hexagonal ZrSeTe in P-6m2, +2% strain applied along the [11-20] axis by PBE+D3(BJ) → strain energy E$_{s}$ 1.582 meV per atom, longitudinal stress in uniaxial tension (+) or compression (−) 1.040 GPa
gamma-Nb$_{4}$N$_{3}$ in I4/mmm, (110)-plane biaxial strain: +0.75% by PET-OMat-S (machine-learned potential) → strain energy E$_{s}$ 2.015 meV per atom, avg. in-plane stress (+ = tension) 3.366 GPa
orthorhombic NbV in Cmmm, (010)-plane biaxial strain: +2.4% by MACE-MPA-0 (machine-learned potential) → strain energy E$_{s}$ 9.297 meV per atom, avg. in-plane stress (+ = tension) 3.447 GPa
tetragonal SrHfSb$_{2}$Te$_{2}$ in P4mm, (100)-plane biaxial strain: -0.75% by PBEsol → strain energy E$_{s}$ 0.539 meV per atom, avg. in-plane stress (+ = tension) -0.491 GPa
tetragonal WMoO$_{6}$ in P4/n, +2% strain applied along the [100] axis by PET-OMat-S (machine-learned potential) → strain energy E$_{s}$ 2.254 meV per atom, longitudinal stress in uniaxial tension (+) or compression (−) 2.409 GPa
monoclinic Sc$_{2}$Ti$_{2}$O$_{7}$ in C2/m, +1.5% axial strain along [100] at fixed cross-section by MACE-MPA-0 (machine-learned potential) → strain energy E$_{s}$ 2.386 meV per atom, longitudinal stress in uniaxial tension (+) or compression (−) 3.704 GPa
α-magnesium antimonide, (11-20)-plane biaxial strain: +1% by r2SCAN → strain energy E$_{s}$ 1.319 meV per atom, avg. in-plane stress (+ = tension) 0.810 GPa
orthorhombic SnGeN$_{2}$ in Ima2, (001)-plane biaxial strain: +0.5% by PET-OMAD-S+D3(BJ) (machine-learned potential) → strain energy E$_{s}$ 0.523 meV per atom, avg. in-plane stress (+ = tension) 1.225 GPa
monoclinic WTi$_{3}$Si$_{2}$Ge$_{2}$ in Pm, (001)-plane biaxial strain: -3.6% by PBEsol → strain energy E$_{s}$ 34.17 meV per atom, avg. in-plane stress (+ = tension) -10.48 GPa
LaYV2O8 in I-4m2, +2.25% shear strain between [110] and [001] by PET-MAD-S 1.6 (machine-learned potential) → strain energy E$_{s}$ 0.872 meV per atom, σ$_{shear}$ 0.875 GPa
tetragonal LaGaAs in I-4m2, (100)-plane biaxial strain: -3% by PBEsol (remark: doubtful) → strain energy E$_{s}$ 12.67 meV per atom
monoclinic TaNb$_{3}$P$_{4}$ in C2, -2% strain applied along the [100] axis by LDA → strain energy E$_{s}$ 7.744 meV per atom, longitudinal stress in uniaxial tension (+) or compression (−) -8.305 GPa
tetragonal PbSn$_{4}$Te$_{5}$ in I4/mmm, (100)-plane biaxial strain: +2% by PET-MAD-S 1.6 (machine-learned potential) → strain energy E$_{s}$ 5.458 meV per atom, avg. in-plane stress (+ = tension) 1.313 GPa
tetragonal HfZr$_{3}$O$_{8}$ in P-4m2, (001)-plane biaxial strain: +1.5% by PET-OMat-S (machine-learned potential) → strain energy E$_{s}$ 8.478 meV per atom, avg. in-plane stress (+ = tension) 7.673 GPa
monoclinic Mo$_{4}$S$_{7}$Se in Cm, +0.5% strain applied along the [010] axis by PBE+D3(BJ) → strain energy E$_{s}$ 0.230 meV per atom, longitudinal stress in uniaxial tension (+) or compression (−) 1.031 GPa
Ta2O5 in Cmmm, +1.5% uniaxial strain along [001] by PET-OMat-S+D3(BJ) (machine-learned potential) → strain energy E$_{s}$ 6.596 meV per atom, longitudinal stress in uniaxial tension (+) or compression (−) 9.897 GPa